DFT results

compound; space group; system; method; remark; result
LaAs5; P21/m; lead substituting for arsenic (5-fold site), substituted fraction x = 1/30; HSE06 hybrid DFT; -; calculated HOMO-LUMO energy gap ΔEHL 0.000 eV
3R-indium(II) selenide; -; gold substituting for indium (site 2 of 2), substituted fraction x = 1/14; HSE06 hybrid DFT; -; calculated HOMO-LUMO energy gap ΔEHL 0.493 eV
In2Ga4As5Sb; Pm; neutral indium vacancy (next to 4 As), 24-atom simulation cell; rev-vdW-DF2; -; calculated HOMO-LUMO energy gap ΔEHL 0.000 eV
Rb4Cl3Br; I4/mmm; S substituting for Cl (site 1 of 2), 1 in 15; DD-r2SCANH; -; "calculated HOMO-LUMO energy gap ΔEHL 4.812 eV; total magnetic moment per cell 1 μ_B"
La2C2N4O; C2/c; P substituting for O, 1 in 6; r2SCAN meta-GGA; -; calculated HOMO-LUMO energy gap ΔEHL 1.230 eV
Ga5AlAs4Sb2; Pmm2; neutral antimony vacancy (next to 2 Al and 2 Ga), 24-atom simulation cell; HSE06 hybrid DFT; -; calculated HOMO-LUMO energy gap ΔEHL 0.000 eV
Ga4Al3N5P2; Cm; germanium substituting for gallium (site 3 of 4), substituted fraction x = 1/8; r2SCAN+D3(BJ); -; calculated HOMO-LUMO energy gap ΔEHL 0.000 eV
Ga8BiSe7; Aem2; distant pair; r2SCAN+D3(BJ)-ATM; -; calculated HOMO-LUMO energy gap ΔEHL 0.000 eV
TiSn3S8; C2/m; bismuth substituting for tin (site 1 of 2), substituted fraction x = 1/6; r2SCAN+rVV10; -; calculated HOMO-LUMO energy gap ΔEHL 0.000 eV
In2Ga4P3As3; P1; -; DFT-LDA; -; calculated HOMO-LUMO energy gap ΔEHL 0.048 eV
Ag2HgSiSe2Te2; C2; aluminum substituting for mercury, substituted fraction x = 1/4; optPBE-vdW; -; calculated HOMO-LUMO energy gap ΔEHL 0.000 eV
TaP; I41md; Mn substituting for Ta, 1 in 18; r2SCAN meta-GGA; doubtful: the moment doesn't fit the electron count, so bands are partly filled on this k-mesh; calculated HOMO-LUMO energy gap ΔEHL 0.000 eV
Sn2Ge3SSe4; Cm; neutral germanium vacancy (site 3 of 3), 30-atom simulation cell; HSE06 hybrid DFT; -; calculated HOMO-LUMO energy gap ΔEHL 0.000 eV
In2BAs3; P3m1; neutral boron vacancy (site 2 of 2), 48-atom simulation cell; r2SCAN+D3(BJ)-ATM; -; calculated HOMO-LUMO energy gap ΔEHL 0.000 eV
In2Ga2S3Te; P3m1; Br substituting for S (site 1 of 3), 1 in 12; HSE06+D3(BJ); -; calculated HOMO-LUMO energy gap ΔEHL 0.000 eV
InGa3P2Sb2; P-4m2; Si substituting for Ga (next to 4 Sb), 1 in 12; r2SCAN+SOC; -; calculated HOMO-LUMO energy gap ΔEHL 0.000 eV
NiAs-type magnesium telluride; P63/mmc; germanium substituting for tellurium, substituted fraction x = 1/24; DFT-LDA; -; calculated HOMO-LUMO energy gap ΔEHL 0.135 eV
Sn3Ge5Se2Te6; Cm; -; DFT-LDA; -; calculated HOMO-LUMO energy gap ΔEHL 0.091 eV
RbAgH2Br4; I222; sulfur substituting for bromine, substituted fraction x = 1/16; ωB97X; -; "calculated HOMO-LUMO energy gap ΔEHL 5.289 eV; total magnetic moment per cell 1 μ_B; largest on-site spin moment 0.305 μ_B"
stannite Cu2CdSnS4; I-42m; -; DFT (PBEsol); doubtful: the k-points may have missed a band edge, or a crossing of bands; calculated HOMO-LUMO energy gap ΔEHL 0.023 eV
CdHg2Te3; Cc; Tl substituting for Cd, 1 in 6; r2SCAN meta-GGA; -; calculated HOMO-LUMO energy gap ΔEHL 0.000 eV
Ga5AlPSb5; P1; tin substituting for antimony (site 5 of 5), substituted fraction x = 1/10; optB86b-vdW; -; calculated HOMO-LUMO energy gap ΔEHL 0.000 eV
YCd2BiO6; R3; -; DD-r2SCANH; -; calculated HOMO-LUMO energy gap ΔEHL 3.300 eV
CsTlIn2I4; P2/m; barium substituting for cesium, substituted fraction x = 1/4; HSE06 hybrid DFT; -; calculated HOMO-LUMO energy gap ΔEHL 0.000 eV